Simulation summary

DFT-r2SCAN gives Pt₆MoCr (space group P-6m2, #187) a unit-cell parameter a of 5.516 Å, a cell length c of 4.580 Å and an average bond length from Mo to its 12 closest atoms of 2.766 Å. DFT-r2SCAN predicts that Te replacing P (9-fold site) in Co₆MgP₄ (space group P-6m2, #187) (substituted fraction x = 1/12) has a unit-cell parameter a of 6.591 Å, a cell length c of 3.366 Å, an average bond length at the dopant site (9 nearest neighbors) of 2.418 Å and a change in average atomic volume of 3.633 %.